compound & space group & functional & distance to the next valence band [eV] \\
\hline
TbTmO2(OH)2 & Pm & r²SCAN & 0.38 \\
Al$_2$ScCON & R-3m, #166 & r²SCAN & 0.00 \\
Hf$_{15}$SiO$_{32}$ & P1, #1 & r²SCAN & 0.03 \\
Na2Te2O5 & C2/c & r²SCAN & 0.05 \\
ordered Cs$_{1.5}$K$_{0.5}$HgCl$_4$ & P-3m1, #164 & r²SCAN+rVV10 & 0.00 \\
CsLiCeCl6 & P-31c & r²SCAN+rVV10 & 0.00 \\
NaBi2Sb3O11 & Pn-3 & r²SCAN & 0.00 \\
IrAs3 & Im-3 & r²SCAN & 1.36 \\